First-principles data

Compound & Space group & Case & Theory & Remark & Result \\
\hline
4H-SiC & - & interstitial B, 4H polytype, charge 0, spin 1/2, about Cs symmetry, nucleus: Si with 4 C at 1.86 to 1.90 Å, 4.38 Å from the atom with the most spin, mean of 2 alike & r2SCAN on HSE06 geometries & this charge is never the stable one & spin density integrated over the atom's Voronoi cell 0.009 electrons \\
monoclinic HfO₂ & P2₁/c, No. 14 & vacant O site, charge -2, spin 1, on the O site with 4 Hf at a mean 2.20 Å, about C1 symmetry, nucleus: Hf with 6 O at 2.09 to 2.25 Å, 3.25 Å from the atom with the most spin & r2SCAN on HSE06 geometries & the ground state is unsure & spin density integrated over the atom's Voronoi cell 0.287 electrons \\
β-Si₃N₄ & - & S-on-N substitution, charge -2, spin 1/2, on the N site with 3 Si at a mean 1.74 Å, about C1 symmetry, nucleus: Si with 3 N at 1.77 to 1.85 Å and 1 Si at 2.44 Å, 3.03 Å from the atom with the most spin & r2SCAN on HSE06 geometries & this charge is never the stable one & spin density integrated over the atom's Voronoi cell 0.079 electrons \\
diamond cubic Si & Fd3̄m, No. 227 & vacancy–Li complex (Vac_Si–Liᵢ), charge +1, spin 1, about Cs symmetry, nucleus: Si with 4 Si at 2.35 to 2.36 Å, 3.65 Å from the atom with the most spin, mean of 2 alike & PBEsol on HSE06 geometries & - & spin density integrated over the atom's Voronoi cell 0.030 electrons \\
Si₂N₂O & Cmc2₁, No. 36 & Sb-on-Si substitution, charge 0, spin 1/2, about C1 symmetry, nucleus: Si with 1 O at 1.60 Å and 3 N at 1.69 to 1.75 Å, 3.07 Å from the atom with the most spin & r2SCAN on HSE06 geometries & - & spin density integrated over the atom's Voronoi cell 0.009 electrons \\
w-AlN & - & interstitial O, charge -1, spin 1/2, about Cs symmetry, nucleus: Al with 4 N at 1.77 to 1.91 Å, 1.77 Å from the atom with the most spin & r2SCAN on HSE06 geometries & this charge is never the stable one & spin density integrated over the atom's Voronoi cell -0.002 electrons \\
alpha-quartz SiO₂ & - & B–P complex (B_Si–P_Si), charge -1, spin 1/2, about C1 symmetry, nucleus: Si with 4 O at 1.60 to 1.63 Å, 3.13 Å from the atom with the most spin & r2SCAN on HSE06 geometries & this charge is never the stable one & spin density integrated over the atom's Voronoi cell 0.009 electrons \\
HfSiO4 & I41/amd & B on Si's site, charge 0, spin 1/2, about Cs symmetry, nucleus: Hf with 8 O at 2.08 to 2.37 Å, 2.37 Å from the atom with the most spin & HSE06 & - & spin density integrated over the atom's Voronoi cell -0.009 electrons; p-orbital spin population in the atom's PAW sphere -0.001 electrons; Nd↑ − Nd↓ in the atom's PAW sphere -0.008 electrons \\
cubic GaAs & - & N–vacancy complex (N_As–Vac_As), charge 0, spin 1/2, about C1 symmetry, nucleus: Ga with 1 N at 2.04 Å and 3 As at 2.49 to 2.50 Å, 3.41 Å from the atom with the most spin & PBEsol on HSE06 geometries & this charge is never the stable one & spin density integrated over the atom's Voronoi cell 0.017 electrons \\
HfZrO₄ & Pc, No. 7 & vacant Hf site, polar orthorhombic phase, Hf and Zr in alternate (001) planes, charge -3, spin 1/2, about C1 symmetry, nucleus: Hf with 7 O at 2.02 to 2.24 Å, 2.11 Å from the atom with the most spin & r2SCAN on HSE06 geometries & this charge is never the stable one & spin density integrated over the atom's Voronoi cell -0.012 electrons \\
rutile SnO₂ & P4₂/mnm, No. 136 & Ga-on-Sn substitution, charge +1, spin 1, about C2v symmetry, nucleus: Sn with 6 O at 2.01 to 2.19 Å, 2.19 Å from the atom with the most spin, mean of 2 alike & HSE06 & - & spin density integrated over the atom's Voronoi cell -0.006 electrons; s-orbital spin population in the atom's PAW sphere -0.003 electrons; p-orbital spin population in the atom's PAW sphere -0.006 electrons; Nd↑ − Nd↓ in the atom's PAW sphere -0.002 electrons; f-orbital spin population in the atom's PAW sphere 0.001 electrons \\